{"formula": "MgO", "sg": "Fm-3m", "case": "V on Mg's site, neutral, 3 unpaired electrons", "xc": "HSE06 (partly with r2SCAN force constants) + T-matrix and Boltzmann transport", "remark": "the same calculation in r2SCAN missed its lab check; leaves out scattering by the defect's spin or reorientation", "threshold defect concentration (lowering the lattice thermal conductivity at 300 K by 10%) [cm⁻³]": 1.1e+20}
{"formula": "Si–H bond-breaking reaction of the model silicon cluster Si(SiH₃)F₂-H with water in the aqueous phase", "case": "associative mechanism, in pure water, 3 extra water molecules treated explicitly", "xc": "ωB97M-V/C-PCM//B3LYP-D4", "remark": "this method missed its lab check", "Gibbs energy barrier at 25 °C (largest rise from the reactants or any minimum reached first) [kJ/mol]": 70.1, "log10 of the Eyring rate per bond in s⁻¹ (25 °C, in pure water)": 0.5}
{"formula": "a-InGaZnO (In:Ga:Zn = 3:1:2)", "case": "O atom (bonded to 1 In, 1 Ga and 2 Zn; 3.19 Å from the defect) at an O vacancy holding one H (charge +1; as H on metal; the missing O was bonded to 1 In, 1 Ga and 2 Zn; nearest metals Zn at 2.0 Å, Zn at 2.0 Å, In at 2.5 Å, Ga at 2.9 Å and Ga at 3.2 Å)", "xc": "HSE06 on r2SCAN geometries", "remark": "such values missed their lab check; a learned potential made the glass", "quadrupole coupling C_Q of ¹⁷O [MHz]": -2.79}
{"formula": "monoclinic hafnia", "case": "Te-for-O substitution, most stable configuration of each charge state", "xc": "r2SCAN", "remark": "not checked against measurements", "relaxation volume (charge 0) [Å³]": 13.2, "slope of the formation energy with tensile biaxial strain in the (001) plane (charge 0) [meV/%]": -476, "slope of the formation energy with tensile strain under uniaxial stress along [100] (charge 0) [meV/%]": -81}
{"formula": "heterophase boundary joining fcc Cu(111) to P-3m1-structured Pt₂Al₃(11-20)", "case": "sequence from the lowest layer up, 20:3 near-coincidence of surface cells, strains within 1.1%, 14° rotation between one crystal's close-packed rows and the next's", "xc": "r2SCAN + Landauer transport", "remark": "this method missed its lab check on sharp joins of pure metals; an idealized interface", "specific resistance [fΩ m²]": 0.767, "mean electron reflection probability (incident from the lower Cu) [%]": 59.6, "mean electron reflection probability (incident from the upper Pt2Al3) [%]": 9.32, "Landauer conductance per area [×10¹⁵ S/m²]": 0.4492}
{"formula": "β-Si3N4", "sg": "P63/m", "case": "N on Si's site, charge -3, C1 symmetry", "xc": "PBEsol at r2SCAN's lattice", "remark": "further local modes may be missing", "bond length N-N (the shortest at the defect) [Å]": 1.461}
{"formula": "the gas-phase dissociative electron attachment e⁻ + WF2(NH2) → WF2 + NH2⁻", "xc": "B2GP-PLYP-D3(BJ)//ωB97X-D3(BJ)", "remark": "not checked against measurements; a ground state's spin is unsure", "thermochemical threshold energy at 0 K [eV]": 3.20}
{"formula": "a-InGaZnO (In:Ga:Zn = 5:1:6)", "case": "Zn atom (bonded to 4 O; 3.76 Å from the defect) at interstitial H (charge -1; as H on metal; nearest metals Zn at 1.7 Å, Zn at 1.7 Å, Ga at 2.8 Å, Zn at 3.0 Å and In at 3.1 Å)", "xc": "HSE06 on r2SCAN geometries", "remark": "such values missed their lab check; a learned potential made the glass; usually not the lowest form at this charge", "quadrupole coupling C_Q of ⁶⁷Zn [MHz]": 26.2}
{"formula": "reactant complex of the gas-phase oxidative addition Rh(acac) + HCl → RhH(acac)Cl", "case": "triplet; acac: acetylacetonate", "xc": "PBE0-D3(BJ)//ωB97X-D3(BJ)", "remark": "not checked against measurements; a ground state's spin is unsure", "enthalpy at 298 K relative to the separated reactants [kJ/mol]": -57.8}
{"formula": "a-In-Zn-O (cation ratio In:Zn = 1:2)", "case": "O atom (neighbours Zn at 1.93 Å (which has 5 O), Zn at 2.00 Å (4 O), Zn at 2.03 Å (4 O), In at 2.18 Å (4 O); 3.02 Å from the defect) at an O vacancy (charge +1; the missing O was bonded to 1 In and 2 Zn; nearest metals Zn at 1.9 Å, In at 2.0 Å, Zn at 2.9 Å, Zn at 3.3 Å and Zn at 3.4 Å)", "xc": "HSE06 on r2SCAN geometries", "remark": "a learned potential made the glass; it may ionize in a larger cell; this form is never the stable one in HSE06", "net s spin on the atom (in its PAW sphere) [electrons]": 0.008, "net p spin on the atom (in its PAW sphere) [electrons]": 0.067}
{"formula": "hydroxylated (111)-oriented slab of bixbyite In₂O₃ with 3.4 bridged OH groups per nm²", "case": "surface In atom (bonded to 5 O, and to S of the adsorbate; 1.4 Å below the adsorbate-free surface's top heavy atom; one of 2 alike) beside the adsorbed product of the step OH* + EtSH → SEt* + H2O, θ = 0.56 nm⁻²", "xc": "r2SCAN+rVV10", "remark": "the product may have lower forms", "shortest bond length In-O [Å]": 2.14, "longest bond length In-O [Å]": 2.31, "bond length In-S (to the adsorbate) [Å]": 2.69}
{"formula": "Si-Cl cleavage by HF(aq) in Si(OH)₃-Cl", "case": "reactants plus 3 explicit H2O, etchant conc. 1 M, direct non-adduct route", "xc": "r2SCAN-D4/SMD//B3LYP-D4", "remark": "this method missed its lab check", "Gibbs energy of the reactant complex relative to the separated reactants (25 °C) [kJ/mol]": 11.1, "Gibbs energy of the transition state relative to the separated reactants (Si-F forms, Si-Cl breaks and 2 H transfers, 25 °C) [kJ/mol]": 41.0, "Gibbs energy of the product complex relative to the separated reactants (25 °C) [kJ/mol]": -40.2}
{"formula": "reactant complex (RC) for SiCl₃(CH₂CH₂CH₃) + Si(OH)(OSiH₃)₃ → Si(OSiH₃)₃(OSiCl₂(CH₂CH₂CH₃)) + HCl (gas phase)", "case": "singlet; second reactant: a molecular model of a lone silanol; surface modeled: silica", "xc": "ωB97M-V//ωB97X-D3(BJ)", "remark": "not checked against measurements", "enthalpy at 298 K relative to the separated reactants [kJ/mol]": -25.3}
{"formula": "single W adatom on one layer of pseudomorphic Al on Ru(0001)", "xc": "transition-state theory on PBEsol with r2SCAN+rVV10's prefactor", "remark": "not checked against measurements; functionals disagree on its spin; the added element's arrangement is assumed", "rate per path of hopping in the easiest direction (25 °C) [s⁻¹]": 3.6e+07, "rate per path of hopping in the easiest direction (100 °C) [s⁻¹]": 3.3e+08, "rate per path of hopping in the easiest direction (250 °C) [s⁻¹]": 4.3e+09, "rate per path of hopping in the easiest direction (400 °C) [s⁻¹]": 1.8e+10}
{"formula": "gas-phase dissociation Mo(NtBu)2Br⁺ → Mo(NtBu)Br⁺ + NtBu", "xc": "ωB97M-V//ωB97X-D3(BJ)", "remark": "not checked against measurements", "dissociation energy at 0 K [eV]": 4.23}
{"formula": "interstitial Cl in amorphous In-Ga-Zn oxide (In:Ga:Zn = 4:2:3)", "case": "at a site where it rests at charge -1 as a chloride ion, with Cl bonded to Zn at 2.61 Å, In at 2.61 Å, In at 2.87 Å, In at 2.90 Å, Fermi level at the conduction band minimum, against ½Cl2", "xc": "HISS", "remark": "a learned potential made the glass; not checked against measurements; one site in one model", "formation energy (charge -1) [eV]": -0.96}
{"formula": "wurtzite AlN with Sr on 4.17% of the cation sites and Ge on 4.17% of the cation sites", "case": "stress-free, one quasi-random Al44Sr2Ge2N48 cell", "xc": "r2SCAN+rVV10", "static permittivity perpendicular to c (at fixed strain)": 8.22, "static permittivity along c (at fixed strain)": 10.26}
{"formula": "one Cd atom on defect-free freestanding single-layer 1H-WSe₂", "xc": "rev-vdW-DF2 on r2SCAN+rVV10 geometries", "remark": "the same calculation in r2SCAN+rVV10 missed its lab check", "binding energy (at its deepest site, against the free atom, positive if bound) [eV]": 0.16, "energy relative to the free atom (at the transition state for passing through) [eV]": 6.17}
{"formula": "Y-substituted AlN in the layered hexagonal phase, kept flat, with Y at 50% cation-site occupancy", "case": "cell and ions relaxed to zero stress, single Al₂₄Y₂₄N₄₈ SQS cell", "xc": "r2SCAN+rVV10", "mean Bader charge of Al [e]": 2.47, "mean Bader charge of Y [e]": 1.97, "mean Bader charge of N [e]": -2.22}
{"formula": "ZnInGaO₄ (indium gallium zinc oxide)", "sg": "R3m, #160", "case": "Sn-for-In substitution, modeled as ordered, 1 x 10^20 defects per cm^3 of charge +1, ignoring phonon scattering by free carriers, mean over all directions", "xc": "HSE06 (partly with r2SCAN force constants) + T-matrix and Boltzmann transport", "remark": "the same calculation in r2SCAN missed its lab check on dopants that give free carriers; the defect's scattering is probably a little low; the real, disordered material conducts heat much less well", "lattice thermal conductivity at 300 K (free paths limited by boundaries to 20 nm) [W/(m K)]": 5.74, "lattice thermal conductivity at 300 K (free paths limited by boundaries to 100 nm) [W/(m K)]": 10.4, "lattice thermal conductivity at 300 K (free paths limited by boundaries to 1000 nm) [W/(m K)]": 17.7}
{"formula": "parallel bilayer of BN in Ab Ab stacking", "case": "atomic planes listed from the bottom, A/B/C for anions and a/b/c for cations", "xc": "rev-vdW-DF2", "remark": "not checked against measurements; sensitive to the choice of valence shells", "energy relative to Ab Bc stacking [meV per unit cell]": 26.01, "interlayer spacing between the facing atomic planes [Å]": 3.563}
{"formula": "P21/c monoclinic phase of ZrO₂ with Er dopants at 18.8% of cation sites and charge-neutralizing O vacancies at 4.69% of sites", "case": "cell and ions relaxed to zero stress, single Zr₂₆Er₆O₆₁ SQS cell", "xc": "LDA", "remark": "not checked against measurements", "shortest edge of the pseudocubic cell [Å]": 5.151, "middle edge of the pseudocubic cell [Å]": 5.183, "longest edge of the pseudocubic cell [Å]": 5.279}
{"formula": "the gas-phase abstraction HfCl4 + H → HfCl3 + HCl", "xc": "ωB97X-D3(BJ)", "Hf-Cl distance (reacting bond in the first reactant) [Å]": 2.31, "Hf-Cl Mayer bond order (reacting bond in the first reactant)": 1.17, "Hirshfeld charge on the Hf in the first reactant [e]": 0.66}
{"formula": "Al₃O₃N in non-crystalline form", "case": "one Ar atom, bottleneck of one simulation cell, ring of 5 Al + 1 N + 4 O, centred 0.71 Å from the closest atom of the pristine glass, closest contact Ar···Al 2.36 Å", "xc": "transition-state theory on r2SCAN+rVV10", "remark": "not checked against measurements; a learned potential made the glass; bonds of the glass change; one of the path's saddles is unconfirmed, so the barrier may be too low; uncertain by an order of magnitude or more; a real film may be far more permeable", "log10 of the permeability in mol/(m s Pa) (that cell's, dilute gas, 25 °C)": -105.7, "log10 of the permeability in mol/(m s Pa) (that cell's, dilute gas, 200 °C)": -72.0, "log10 of the permeability in mol/(m s Pa) (that cell's, dilute gas, 400 °C)": -54.9}